Computed values

Compound  Space group  Case  Method  Remark  Result
the aqueous cleavage of the Ge-O bond of GeH3-OH by HF  -  3 further explicit waters, etchant at 1 mol/L, associative path  ωB97M-V/SMD//B3LYP-D4  this method missed its lab check; in ωB97M-V/SMD it lies below a neighboring minimum, so is no barrier from that side  Gibbs energy of the first transition state relative to the separated reactants (Ge-F forms and 2 H transfers, 25 °C) 65.3 kJ/mol; Gibbs energy of the second transition state relative to the separated reactants (2 H transfers, 25 °C) 65.0 kJ/mol
surface-fluorinated monoclinic ZrO2(-111) (F coverage: 18.0 atoms/nm²)  -  reaction Zr* + 4 F* + SiH4(g) → Zr vacancy + ZrHF3(g) + SiH3F(g) at a top Zr atom (originally bonded to already come out onto the surface, 6.4 Å from its site, and has 6 F), reconstructed surface, 1.33 nm² cell  rev-vdW-DF2//r2SCAN+rVV10  r2SCAN+rVV10 missed its lab check on which materials etch; the surface has many rebuilt forms, and lower ones may exist; the surface is metastable, as it has a lower form  overall reaction energy per atom removed 3.11 eV
reaction Rh(C2H4)2(Cp)* + O* → Rh(cyclo[CCHCHCHCH])(C2H4)2* + OH* on Rh(111) precovered with 10.2 O per nm²  -  slab area 1.57 × 10⁻¹⁴ cm² per cell  RPBE//rev-vdW-DF2  includes a transfer of charge that depends on the cell, and is probably overstated  activation barrier from the separately adsorbed reactants 1.20 eV
Al3Ni  Pnma  C_i center  PBEsol + defect scattering theory  not checked against measurements  residual resistivity in the dilute limit (averaged over directions) 34.4 μΩ cm per at.%
amorphous InGaZnO4 of low density (4.75 g/cm³)  -  O atom (bonded to 1 In, 2 Ga and 1 Zn; to 1 In and 2 Ga without the defect; 2.83 Å from the defect) at interstitial H (charge -1; as H on metal; nearest metals Ga at 1.6 Å, In at 2.9 Å, Zn at 2.9 Å, In at 3.1 Å and Zn at 3.1 Å)  r2SCAN  not checked against measurements; a learned potential made the glass; the structure isn't a minimum in HSE06; usually not the lowest form at this charge; includes a lasting rearrangement of the glass; without the cell's charged background, about 0.2 eV higher per unit of positive charge; with the core hole its sign may differ  initial-state O 1s binding-energy shift (relative to its element's mean in the defect-free film) 0.15 eV; initial-state O 1s binding-energy shift (relative to the same atom without the defect) 0.09 eV
clean Al(111)  -  Cl atom (bonded to B) of intact adsorbed BCl3, adsorbed at a surface density of 0.91 × 10¹⁴ per cm²  r2SCAN on r2SCAN+rVV10 geometries  -  Bader charge of Cl (ground state) -0.73 e; Bader charge of Cl (with the core hole, counting its charge) -0.04 e; adsorbate's gain of Bader electrons with the core hole (which overstates the charge transfer) 0.48
4H-silicon carbide  -  P_Si–V_Si, 4H polytype, charge 0, Cs symmetry, atom: the defect's P, with 4 C as neighbours  r2SCAN  the ground state's spin is unsure  single-atom (Einstein) wavenumber (stiffest axis, with all other atoms held) 524 cm-1; single-atom (Einstein) wavenumber (middle axis, with all other atoms held) 517 cm-1; single-atom (Einstein) wavenumber (softest axis, with all other atoms held) 480 cm-1
AlCl adsorbed on Al/Ni-terminated NiAl(110)  -  slab area 0.94 × 10⁻¹⁴ cm² per cell  RPBE//rev-vdW-DF2  not checked against measurements; lies above a mixture of thinner and denser layers in rev-vdW-DF2  mean adsorption energy per adsorbate (negative if bound) (3.2 per nm²) -2.01 eV; mean adsorption energy per adsorbate (negative if bound) (4.3 per nm²) -2.01 eV; mean adsorption energy per adsorbate (negative if bound) (5.3 per nm²) -1.94 eV